{"compound": "Sn3SrBa2O9", "space_group": "P-3m1", "method": "DFT-PBE", "density [g/cm³]": 6.686, "mean distance to the nearest neighbour [Å]": 2.241, "lattice constant a [Å]": 5.869, "lattice constant c [Å]": 7.181, "mean distance from Ba to its 12 nearest neighbours [Å]": 2.943, "mean distance from Sr to its 12 nearest neighbours [Å]": 2.915}
{"compound": "ZnMg", "space_group": "Pmma", "method": "DFT-PBE", "density [g/cm³]": 4.139, "mean distance to the nearest neighbour [Å]": 2.851, "mean distance from Mg to its 12 nearest neighbours [Å]": 2.961, "mean distance from Zn to its 12 nearest neighbours [Å]": 2.942}
{"compound": "Al8Ni3CoFe4", "space_group": "Pm-3m", "method": "DFT-PBE", "density [g/cm³]": 5.923, "mean distance to the nearest neighbour [Å]": 2.473, "lattice constant a [Å]": 5.739, "mean distance from Ni to its 8 nearest neighbours [Å]": 2.493, "mean distance from Co to its 8 nearest neighbours [Å]": 2.461}
{"compound": "α-Ti2O3", "measured": "density = 4.53 g/cm³ (298 K), a = 5.149, c = 13.642 Å (corundum, 298 K)", "method": "DFT-PBEsol", "density [g/cm³]": 4.692, "mean distance to the nearest neighbour [Å]": 1.999, "lattice constant a [Å]": 5.040, "lattice constant c [Å]": 13.88, "mean distance from Ti to its 6 nearest neighbours [Å]": 2.027}
{"compound": "GeFe2O4", "space_group": "Fd-3m", "measured": "density = 5.55 g/cm³ (spinel), a = 8.411 Å (spinel)", "method": "DFT-PBEsol", "density [g/cm³]": 5.682, "mean distance to the nearest neighbour [Å]": 1.875, "lattice constant a [Å]": 8.342, "mean distance from Ge to its 4 nearest neighbours [Å]": 1.786}
{"compound": "hcp K", "space_group": "P63/mmc", "measured": "K (cubic, Im-3m): density = 862 kg/m³, or 0.862 g/cm³ (298 K)", "method": "DFT-PBE", "density [g/cm³]": 0.899}
{"compound": "NbTa3O10", "space_group": "Pm", "method": "DFT-PBEsol", "density [g/cm³]": 5.435, "mean distance to the nearest neighbour [Å]": 1.860, "lattice constant a [Å]": 5.690, "lattice constant b [Å]": 3.566, "lattice constant c [Å]": 11.98, "β of the conventional cell [°]": 90.03}
{"compound": "Sr2Al3InS8", "space_group": "Pm", "method": "DFT-PBE", "density [g/cm³]": 3.003, "mean distance to the nearest neighbour [Å]": 2.405, "lattice constant a [Å]": 6.083, "lattice constant b [Å]": 10.68, "lattice constant c [Å]": 6.129, "β of the conventional cell [°]": 119.4}
{"compound": "Al5Ga3N8", "space_group": "P-4", "method": "DFT-PBE", "density [g/cm³]": 4.282, "mean distance to the nearest neighbour [Å]": 1.916, "lattice constant a [Å]": 4.455, "lattice constant c [Å]": 8.913, "mean distance from Al to its 4 nearest neighbours [Å]": 1.905}
{"compound": "Ge4AsS2Cl", "space_group": "Pm", "method": "rev-vdW-DF2", "density [g/cm³]": 4.344, "mean distance to the nearest neighbour [Å]": 2.452, "lattice constant a [Å]": 4.468, "lattice constant b [Å]": 3.783, "lattice constant c [Å]": 10.52, "β of the conventional cell [°]": 90.84}
{"compound": "Sn2Pb4S4TeSe", "space_group": "Amm2", "method": "DFT-PBE", "density [g/cm³]": 6.548, "mean distance to the nearest neighbour [Å]": 2.830, "lattice constant a [Å]": 6.038, "lattice constant b [Å]": 6.043, "lattice constant c [Å]": 19.48, "mean distance from Te to its 5 nearest neighbours [Å]": 3.137}
{"compound": "MgZnGe4O10", "space_group": "Amm2", "method": "DFT-PBE", "density [g/cm³]": 5.048, "mean distance to the nearest neighbour [Å]": 1.886, "lattice constant a [Å]": 9.908, "lattice constant b [Å]": 3.644, "lattice constant c [Å]": 9.842, "mean distance from Mg to its 6 nearest neighbours [Å]": 2.090}
{"compound": "Ta7HfC5", "space_group": "R3m", "method": "DFT-PBEsol", "density [g/cm³]": 14.71, "mean distance to the nearest neighbour [Å]": 2.173, "lattice constant a [Å]": 6.237, "lattice constant c [Å]": 15.13, "mean distance from Hf to its 3 nearest neighbours [Å]": 2.245, "mean distance from Ta to its 3 nearest neighbours [Å]": 2.173}
{"compound": "Ga2Cd3GeO8", "space_group": "Cm", "method": "DFT (LDA)", "density [g/cm³]": 6.824, "mean distance to the nearest neighbour [Å]": 1.964, "lattice constant a [Å]": 17.48, "lattice constant b [Å]": 3.060, "lattice constant c [Å]": 6.279, "β of the conventional cell [°]": 101.2}
{"compound": "In2ZnTe3Se", "space_group": "Cm", "method": "DFT-r2SCAN", "density [g/cm³]": 5.479, "mean distance to the nearest neighbour [Å]": 2.604, "lattice constant a [Å]": 8.775, "lattice constant b [Å]": 8.610, "lattice constant c [Å]": 7.444, "β of the conventional cell [°]": 125.3}
{"compound": "Ge2BiSbTe4Se", "space_group": "Cm", "method": "DFT-PBEsol", "density [g/cm³]": 6.581, "mean distance to the nearest neighbour [Å]": 2.800, "lattice constant a [Å]": 13.43, "lattice constant b [Å]": 5.940, "lattice constant c [Å]": 9.508, "β of the conventional cell [°]": 134.9}
{"compound": "In2B3AlAs6", "space_group": "Cm", "method": "DFT-PBEsol", "density [g/cm³]": 5.289, "mean distance to the nearest neighbour [Å]": 2.196, "lattice constant a [Å]": 12.57, "lattice constant b [Å]": 3.723, "lattice constant c [Å]": 11.03, "β of the conventional cell [°]": 116.0}
{"compound": "Ga8P5N3", "space_group": "I-4m2", "method": "DFT-PBE", "density [g/cm³]": 4.559, "mean distance to the nearest neighbour [Å]": 2.139, "lattice constant a [Å]": 7.309, "lattice constant c [Å]": 10.29, "mean distance from N to its 4 nearest neighbours [Å]": 2.091, "mean distance from P to its 4 nearest neighbours [Å]": 2.331}
{"compound": "SnIn3", "space_group": "I4/mmm", "method": "DFT-PBE", "density [g/cm³]": 6.938, "mean distance to the nearest neighbour [Å]": 3.392, "lattice constant a [Å]": 4.816, "lattice constant c [Å]": 9.557, "mean distance from In to its 12 nearest neighbours [Å]": 3.397, "mean distance from Sn to its 12 nearest neighbours [Å]": 3.397}
{"compound": "ZnMg3SeS3", "space_group": "Cm", "method": "DFT-r2SCAN", "density [g/cm³]": 2.871, "mean distance to the nearest neighbour [Å]": 2.407, "lattice constant a [Å]": 14.68, "lattice constant b [Å]": 4.022, "lattice constant c [Å]": 6.954, "β of the conventional cell [°]": 118.0}
{"compound": "Sc4C3N", "space_group": "Pm-3m", "method": "DFT-PBEsol", "density [g/cm³]": 3.930, "mean distance to the nearest neighbour [Å]": 2.298, "lattice constant a [Å]": 4.597, "mean distance from N to its 6 nearest neighbours [Å]": 2.298, "mean distance from C to its 6 nearest neighbours [Å]": 2.298}
{"compound": "Ta2AsPO10", "space_group": "C2", "method": "DFT-r2SCAN", "density [g/cm³]": 5.690, "mean distance to the nearest neighbour [Å]": 1.697, "lattice constant a [Å]": 7.588, "lattice constant b [Å]": 7.435, "lattice constant c [Å]": 7.469, "β of the conventional cell [°]": 119.6}
{"compound": "spinel Hf3N4", "measured": "Hf3N4 (cubic (c-Hf3N4), I-43d): density = 13.06 g/cm³", "method": "DFT-r2SCAN", "density [g/cm³]": 10.72, "mean distance to the nearest neighbour [Å]": 2.106, "lattice constant a [Å]": 9.016, "mean distance from Hf to its 4 nearest neighbours [Å]": 2.149}
{"compound": "Co2MoHfSi2", "space_group": "Pmn21", "method": "DFT-PBE", "density [g/cm³]": 9.224, "mean distance to the nearest neighbour [Å]": 2.398, "lattice constant a [Å]": 3.645, "lattice constant b [Å]": 6.253, "lattice constant c [Å]": 7.084, "mean distance from Hf to its 11 nearest neighbours [Å]": 2.762}
{"compound": "Al8CuRhPtCo", "space_group": "Cmmm", "method": "DFT-PBE", "density [g/cm³]": 5.306, "mean distance to the nearest neighbour [Å]": 2.498, "lattice constant a [Å]": 5.558, "lattice constant b [Å]": 8.462, "lattice constant c [Å]": 8.467, "mean distance from Rh to its 10 nearest neighbours [Å]": 2.573}
{"compound": "AlIn3P2AsSb", "space_group": "Pm", "method": "DFT-r2SCAN", "density [g/cm³]": 4.813, "mean distance to the nearest neighbour [Å]": 2.539, "lattice constant a [Å]": 7.340, "lattice constant b [Å]": 4.238, "lattice constant c [Å]": 7.403, "β of the conventional cell [°]": 109.3}
{"compound": "NbMoW2Se8", "space_group": "Pmm2", "method": "r2SCAN+D3(BJ)", "density [g/cm³]": 7.909, "mean distance to the nearest neighbour [Å]": 2.537, "lattice constant a [Å]": 3.340, "lattice constant b [Å]": 12.91, "lattice constant c [Å]": 5.788, "mean distance from W to its 6 nearest neighbours [Å]": 2.536}
{"compound": "Mg5Li", "space_group": "P-62m", "method": "DFT-PBE", "density [g/cm³]": 1.602, "mean distance to the nearest neighbour [Å]": 3.125, "lattice constant a [Å]": 5.504, "lattice constant c [Å]": 5.077, "mean distance from Mg to its 12 nearest neighbours [Å]": 3.156, "mean distance from Li to its 12 nearest neighbours [Å]": 3.148}
{"compound": "HfSiO4", "space_group": "P21/m", "measured": "HfSiO4 (hafnon, I41/amd): density = 6.97 g/cm³ (calculated from X-ray cell, synthetic)", "method": "DFT-PBEsol", "density [g/cm³]": 7.101, "mean distance to the nearest neighbour [Å]": 1.737, "lattice constant a [Å]": 5.333, "lattice constant b [Å]": 3.566, "lattice constant c [Å]": 6.798, "β of the conventional cell [°]": 101.8}
{"compound": "SnO2", "space_group": "P3221", "measured": "SnO2 (phase not stated): density = 6950 kg/m³, or 6.95 g/cm³ (tetragonal)", "method": "DFT-PBEsol", "density [g/cm³]": 5.071, "mean distance to the nearest neighbour [Å]": 1.957, "lattice constant a [Å]": 5.227, "lattice constant c [Å]": 6.256, "mean distance from Sn to its 4 nearest neighbours [Å]": 1.963}
{"compound": "SnGe3Te4", "space_group": "R3m", "method": "DFT-PBEsol", "density [g/cm³]": 6.352, "mean distance to the nearest neighbour [Å]": 2.868, "lattice constant a [Å]": 8.479, "lattice constant c [Å]": 10.67, "mean distance from Ge to its 6 nearest neighbours [Å]": 3.034, "mean distance from Sn to its 6 nearest neighbours [Å]": 3.028}
{"compound": "Mo2Ca2SrBa3O12", "space_group": "P-4m2", "method": "DFT-r2SCAN", "density [g/cm³]": 5.460, "mean distance to the nearest neighbour [Å]": 2.158, "lattice constant a [Å]": 5.918, "lattice constant c [Å]": 8.367, "mean distance from Ba to its 12 nearest neighbours [Å]": 2.970, "mean distance from Sr to its 12 nearest neighbours [Å]": 2.945}